With LDA against the same mixture relaxed again, we obtain for hexagonal Y2PtAs2 (P63mc, No. 186) (compare: mixture) an E(compound) − E(competing-phase mixture) in DFT-LDA of 29 meV/atom.
Calculations on Ge2SiO6 (P42/mnm) (compare: mixture) with LDA against the same mixture relaxed again yield an E(compound) − E(competing-phase mixture) in DFT-LDA of 11 meV/atom.
With LDA against the same mixture relaxed again, we obtain for B1 niobium monocarbide (compare: mixture) an E(compound) − E(competing-phase mixture) in DFT-LDA of 7 meV/atom.
Calculations on cubic YPt4In (F-43m, No. 216) (compare: mixture) with LDA against the same mixture relaxed again yield an E(compound) − E(competing-phase mixture) in DFT-LDA of 35 meV/atom.
With LDA against the same mixture relaxed again, we obtain for DyFe3Co2 (P6/mmm) (compare: mixture) an E(compound) − E(competing-phase mixture) in DFT-LDA of -98 meV/atom.